crystal & symmetry & case & theory & remark & result \\
\hline
gas-phase TaH(CH$_{3}$)$_{2}$Cl$_{2}$···BH$_{3}$ adduct formed prior to ligand exchange to TaH$_{2}$(CH$_{3}$)Cl$_{2}$ and BH$_{2}$CH$_{3}$ & - & spin singlet & ωB97X-D3(BJ) & - & r_B–C (bond formed during the reaction) 3.16 Å; MBO(B–C) for the bond formed during the reaction 0.00 \\
($\bar{1}$11) HfF$_{4}$ & - & ligand transfer F* + AlCl(CH3)2 → Cl* + AlF(CH3)2, which hands Cl to a top Hf atom (originally bonded to 6 F), in-plane supercell area: 1.78 nm2 & RPBE//r2SCAN+rVV10 & r2SCAN+rVV10 missed its lab check on barriers; a higher saddle may lie on the way; a lower path may exist & activation barrier relative to the adsorbed state 0.38 eV; energy of the transition state relative to the isolated reactants 0.17 eV; reverse barrier height referenced to the adsorbed products 0.15 eV \\
Si-site vacancy with 2 H atoms added, near the interface of SiO$_{2}$ on (001) Si$_{0.75}$Ge$_{0.25}$ strained to Si & - & Si$_{0.75}$Ge$_{0.25}$ side of interface 1, d = 3.5 Å & HSE & one site in one model; a nearby site is lower; a lower state of another sort isn't counted; not checked against measurements & binding energy of 2 H relative to free atoms (positive = bound), in charge state -2 before and after 5.68 eV; binding energy relative to 2 free H atoms (positive if bound), Fermi level at the CBM of Si$_{0.75}$Ge$_{0.25}$ 5.75 eV \\
reaction TiCp2* → Ti(cyclo[CCHCHCHCH])(Cp)* + H* on Si-terminated C49-TiSi2(021) (axes a < c < b) & - & - & r2SCAN+rVV10//rev-vdW-DF2 & the same calculation in rev-vdW-DF2 missed its lab check; the surface itself rearranges & energy barrier for the surface reaction from the adsorbed initial state 0.25 eV \\
H-terminated Si(001)-(2×1) & - & neutral Ga atom on Si's site, computational cell spanning 2.36 nm^2 & r2SCAN+rVV10 & this method missed its lab check; a state is metallic, and so sensitive to the k-mesh & E$_{seg}$ from layer 9 to layer 6, negative if favourable 0 eV; segregation energy from the ninth atomic layer to the top atomic layer, with that site's H gone to the gas as ½ H2 (negative if favourable) -0.20 eV \\
monoclinic ZrO$_{2}$ & #14 & Se-for-O substitution, charge -1, spin 1/2, on the O site with 3 Zr at a mean 2.09 Å, about C1 symmetry, nucleus: Zr with 7 O at 2.06 to 2.29 Å, 3.13 Å from the atom with the most spin & DD-PBE0 on HSE06 geometries & - & atomic spin population (Voronoi partitioning) 0.171 electrons \\
interstitial H in amorphous In-Sn oxide (In:Sn = 5:1) & - & 155-atom sample no. 4, Fermi level at the conduction band minimum, against ½H2 & DD-PBE0 & a learned potential made the glass; not checked against measurements & minimum formation energy among the sites for charge +1 -1.62 eV; formation energy of the charge -1 defect at its most stable site, with only hydrides counted in the -1 state 0.50 eV \\
lead-doped P6₃mc ZnO with 1.39% substitution on the zinc sublattice (5.9×10²⁰ dopant atoms/cm³) & - & periodically doped with neutral impurities, r2SCAN cell parameters from before doping, excluding SOC & r²SCAN & not checked against measurements & shift of the valence band maximum on doping, referenced to the host atomic cores 0.005 eV; fraction of spectral weight preserved at the valence band edge 97 %; fraction of the valence band edge state on lead 0.0 % \\
3C-SiC & F-43m & B on Si's site next to O on C's site, 3C polytype, charge +1, C3v symmetry & RPBE at r2SCAN's lattice & - & average B–C bond length over 3 bonds to the defect B 1.632 Å; average O–Si bond length over 3 bonds to the defect O 1.860 Å \\
gas-phase ligand exchange Ru(EtCp)(dmpd) + AlCl3 → Ru(EtCp)Cl + Al(dmpd)Cl2 & - & dmpd: 2,4-dimethylpentadienyl & transition-state theory with Eckart tunneling on r2SCAN-D4//ωB97X-D3(BJ) & not checked against measurements; in ωB97M-V at 300 °C it's limited by the products' separation, so only an upper bound; overstated, as the saddle lies below the reactants; the pair may be trapped as a complex & log10 of the high-pressure-limit rate constant (cm³ molecule⁻¹ s⁻¹) at 100 °C -29.6; log10 of the high-pressure-limit rate constant (cm³ molecule⁻¹ s⁻¹) at 200 °C -25.0; log10 of the high-pressure-limit rate constant (cm³ molecule⁻¹ s⁻¹) at 300 °C -21.9; log10 of the high-pressure-limit rate constant (cm³ molecule⁻¹ s⁻¹) at 400 °C -19.8 \\
ZrO$_{2}$ model cluster Zr(OH)$_{3}$-OZr(OH)$_{3}$ at the first transition state of its zirconium–oxygen bond cleavage by H$_{2}$SO$_{4}$ in aqueous medium & - & 3 further explicit waters, etchant at 1 mol/L, its parts already together, a path on which the metal first binds the new group; at this point: Zr-O forms & B3LYP-D4/C-PCM & - & Zr(central)–O(leaving) bond length 1.933 Å; bond angle between the attacking and departing groups 81 deg \\
monoclinic HfO$_{2}$ & #14 & interstitial Li atom complexed with a Ti-for-Hf substitution, charge 0, spin 1/2, about C1 symmetry, nucleus: Li with 5 O at 1.86 to 2.10 Å, 1 Ti at 2.31 Å and 1 Hf at 2.66 Å, part of the defect, 2.31 Å from the atom with the most spin & DD-PBE0 on HSE06 geometries & - & isotropic hyperfine constant a(⁷Li) 12.4 MHz; dipolar HFCC A$_{dip}$ of ⁷Li (A∥ = A$_{iso}$ + 2A_dip) 3.54 MHz; quadrupole coupling constant χ(⁷Li) -0.21 MHz; atomic spin population (Voronoi partitioning) 0.033 electrons \\
atomic Cl adsorbed on Si-terminated CoSi2(111) precovered with 0.7 iPr-dad per nm² & - & 1.49 nm² cell, iPr-dad: 1,4-diisopropyl-1,4-diazabutadiene & r2SCAN+rVV10//rev-vdW-DF2 & the same calculation in rev-vdW-DF2 missed its lab check on clean surfaces; the clean surface's cell may differ in width & change in adsorption energy relative to the clean surface (positive = weaker binding) 0.02 eV \\
a shorted capacitor of tetragonal (P4mm) PbTiO3 (001) on SrO-ended SrRuO3(001) and under Pd(001) & - & 17 cation planes thick, ending in TiO2, cubic perovskite SrRuO3 and fcc Pd strained to fit the film, abrupt single-domain model, polarized away from the top interface & TASK on r2SCAN+rVV10 geometries & not checked against measurements; carriers spilled into the film in r2SCAN+rVV10, so barriers and fields reflect a pinned band edge, not the interface & E$_{⊥}$ in the film (normal to the film plane, negative if opposing P) -4.8 MV/cm \\
amorphous form of InGaZnO$_{4}$ & - & H on metal at interstitial H (charge -1) & r²SCAN & such values missed their lab check, which had only other elements; a learned potential made the glass; some sites aren't minima in HSE06; some sites include a lasting rearrangement of the glass; most sites probably have a lower form & mean magnitude of the nuclear quadrupole coupling constant C_Q of ²H over the 10 sites bonded to 2 In 0.058 MHz; mean magnitude of the nuclear quadrupole coupling constant C_Q of ²H over the 13 sites bonded to 1 In and 1 Zn 0.065 MHz \\
bare Mo(110) & - & C atom (bonded to 3 H and N) of intact adsorbed HNEtMe, coverage 0.89 per nm² & RPBE ΔSCF on r2SCAN+rVV10 geometries & its lab check passed, but had no case like this & C 1s core-level binding energy (CLBE, Fermi-level reference, aligned to one measured peak) 285.81 eV \\
the reaction ZrI4* + AlCl2* → AlCl2I* + ZrI3* on Al-terminated D023-ZrAl3(110) & - & - & harmonic transition-state theory on optB88-vdW//rev-vdW-DF2 & the same calculation in rev-vdW-DF2 missed its lab check on barriers & base-10 logarithm of the per-site forward rate constant in s⁻¹ at 200 °C and unit coverages 8.4; base-10 logarithm of the per-site forward rate constant in s⁻¹ at 300 °C and unit coverages 9.1; base-10 logarithm of the per-site forward rate constant in s⁻¹ at 400 °C and unit coverages 9.6; log10 of the reverse rate constant in s⁻¹ at 300 °C, per site at unit coverages 10.7 \\
rock salt GaN with Cr on 8.33% of the cation sites & - & stress-free, one quasi-random Ga44Cr4N48 cell & GGA-PBEsol & not checked against measurements; an electronic state is unsure & a 4.215 Å \\
slab model of the tetragonal ZrO$_{2}$ (101) surface (P42/nmc, free-standing, 6 cation layers) & - & Miller indices referred to the 3.6 × 3.6 × 5.2 Å cell, unpassivated, 1 Hf_Zr per 45 Å² surface cell, dopants in the middle layers & r2SCAN+rVV10 & not checked against measurements & mean effective coordination number (ECoN) of Hf 6.8; average bond length around hafnium 2.148 Å; average net Bader charge per Hf atom 2.68 e; average bond vector change in regions remote from the dopants 0.02 Å \\
manganese volume diffusion in crystalline fcc iridium & - & - & GGA-PBEsol & the same calculation in r2SCAN missed its lab check & ΔE$_{sub}$ of Mn relative to the most stable Mn state there 0.00 eV; relative energy of the substitutional Mn–vacancy pair on Ir sites, referenced to the most stable Mn state there 1.90 eV \\
amorphous Ga-Zn oxide (Ga:Zn = 1:2) & - & O atom (bonded to 4 Zn; 2.77 Å from the defect) at an O vacancy holding two H (charge 0; as two H on metals; the missing O was bonded to 4 Zn; nearest metals Zn at 1.6 Å, Zn at 1.8 Å, Zn at 2.3 Å, Zn at 2.6 Å and Zn at 3.4 Å) & HSE06 on r2SCAN geometries & such values missed their lab check; a learned potential made the glass & ¹⁷O quadrupole coupling constant (C_Q) -2.92 MHz \\
a regular Si-Si bond with added 2 F near the interface of SiO2 on relaxed Si0.25Ge0.75(001) & - & 0.7 Å into the Si0.25Ge0.75 from interface 2 & HSE & one site in one model & net magnetic moment (spin only) in charge state 0 0.00 μB \\
a-In-Zn-O (cation ratio In:Zn = 2:1) & - & O atom (bonded to 2 In and 1 Zn; 3.02 Å from the defect) at interstitial H (charge -1; as H on metal; nearest metals Zn at 1.7 Å, In at 2.1 Å, In at 3.0 Å, Zn at 3.3 Å and In at 3.9 Å) & LAK on r2SCAN geometries & such values missed their lab check; a learned potential made the glass; usually not the lowest form at this charge & ¹⁷O quadrupole coupling constant (C_Q) 4.91 MHz \\
amorphous HfO2 on monolayer WSe2 & - & W atom (bonded to 1 H at 2.03 Å and 5 Se at 2.49 to 2.53 Å; bonded to the added H; 3.1 Å into the monolayer WSe2 from the other interface) at a Se vacancy with added 2 H (charge +2; 1.3 Å into the monolayer WSe2 from the interface) in a stack & HSE06 ΔSCF on HSE06+D3(BJ) geometries & atoms' shifts narrowly missed their lab check; one small model of the interface & ΔE$_{B}$(W 4f) relative to the mean defect-free monolayer WSe$_{2}$ line 0.74 eV \\